First-principles data

cubic TaLi₃S₄ (P4̄3m, no. 215) was studied in PET-OMat-S (machine-learned potential) (remark: without LO-TO splitting), where its highest zone-center phonon equals 444 cm⁻¹.